Calculated properties

Crystal  Symmetry  System  Method  Energy difference ΔE with respect to the unstrained lattice [meV atom⁻¹]  Direction-averaged in-plane stress σ$_{ip}$ (positive for tension) [GPa]
stannite Cu$_2$CdSiTe$_4$  I-42m, No. 121  biaxially strained by -3% in the (100) plane  PBEsol  10.70  -2.096